crystal, case, method, remark, result
amorphous In-Ga-Zn-O (In:Ga:Zn = 2:3:1), "Ga atom (bonded to 6 O; 2.51 Å from the defect) at interstitial H (charge -1; as a hydroxyl; nearest metals Ga at 2.4 Å, Ga at 2.5 Å, In at 2.6 Å, Ga at 2.7 Å and In at 2.9 Å)", HSE06 on r2SCAN geometries, "such values missed their lab check; a learned potential made the glass; it may ionize in a larger cell; metals trap two of the electrons, and in HSE06 such forms are almost never as stable as charge +1", quadrupole coupling C_Q of ⁷¹Ga 14.7 MHz
amorphous In-Ga mixed oxide with a molar In-to-Ga ratio of 1:5, "Ga atom (bonded to 5 O; 3.19 Å from the defect) at an O vacancy with one H 3.0 Å away (charge -1; as H on metal; the missing O was bonded to 3 Ga; the metals nearest to the vacant site are Ga at 1.4 Å, Ga at 1.7 Å, Ga at 2.2 Å, Ga at 3.5 Å and Ga at 3.5 Å)", r2SCAN meta-GGA, "such values missed their lab check; a learned potential made the glass; metals trap two of the electrons, and in HSE06 such forms are almost never as stable as charge +1; includes a lasting rearrangement of the glass; the sign means little, as η is near 1", quadrupole coupling C_Q of ⁷¹Ga 6.9 MHz; field-gradient asymmetry η 0.92
amorphous Ga-Zn mixed oxide with a molar Ga-to-Zn ratio of 1:1, "Ga atom (bonded to 4 O; 3.10 Å from the defect) at interstitial H (charge -1; as a hydroxyl; nearest metals Zn at 2.2 Å, Zn at 2.5 Å, Ga at 2.7 Å, Ga at 2.8 Å and Ga at 3.0 Å)", r2SCAN meta-GGA, such values missed their lab check; a learned potential made the glass; metals trap two of the electrons, quadrupole coupling C_Q of ⁷¹Ga 33.5 MHz; field-gradient asymmetry η 0.52
amorphous In-Ga oxide (In:Ga = 1:2), "Ga atom (neighbours O at 1.84, 1.86, 2.08 and 2.18 Å; H at 1.54 Å; nearest metal Ga at 3.08 Å; 1.54 Å from the defect) at an O vacancy with two H 3.5 and 4.1 Å away (charge 0; as two H on metals; the missing O was bonded to 1 In and 2 Ga; the metals nearest to the vacant site are Ga at 2.0 Å, In at 2.0 Å, Ga at 2.3 Å, In at 3.0 Å and In at 3.5 Å)", r2SCAN meta-GGA, such values missed their lab check; a learned potential made the glass, quadrupole coupling C_Q of ⁷¹Ga 29.6 MHz; field-gradient asymmetry η 0.23
am-Ga2O3, "Ga atom (bonded to 5 O; 3.91 Å from the defect) (the higher in coupling of 2 such) at an O vacancy holding one H (charge +1; as H on metal; the missing O was bonded to 3 Ga; nearest metals Ga at 1.7 Å, Ga at 1.9 Å, Ga at 2.8 Å, Ga at 2.9 Å and Ga at 3.2 Å)", HSE06 on r2SCAN geometries, such values missed their lab check; a learned potential made the glass, quadrupole coupling C_Q of ⁷¹Ga -19.9 MHz
amorphous Ga-Zn mixed oxide with a molar Ga-to-Zn ratio of 2:1, "Ga atom (bonded to 4 O; 3.03 Å from the defect) at interstitial H (charge -1; as H on metal; nearest metals Ga at 1.6 Å, Ga at 2.7 Å, Zn at 2.8 Å, Zn at 3.0 Å and Ga at 3.0 Å)", r2SCAN meta-GGA, "such values missed their lab check; a learned potential made the glass; usually not the lowest form at this charge; includes a lasting rearrangement of the glass; the sign means little, as η is near 1", quadrupole coupling C_Q of ⁷¹Ga 12.4 MHz; field-gradient asymmetry η 0.90